Computed values

According to r²SCAN, a substitutional S impurity at the N site complexed with a substitutional Zr impurity at the Al site (SN–ZrAl) in 2H-aluminum nitride (lowest-energy configuration for each charge state) (remark: not checked against measurements) has a lowest principal value of the elastic dipole tensor for q = +1, EF = E_VBM (positive = expansive) of 26.6 eV, a second-largest principal value of the elastic dipole tensor Pij at q = +1 with the Fermi level at the valence band edge (positive sign for expansion) of 29.0 eV and a highest elastic dipole principal value for the defect with charge +1, Fermi level at the top of the valence band (expansion positive) of 30.0 eV.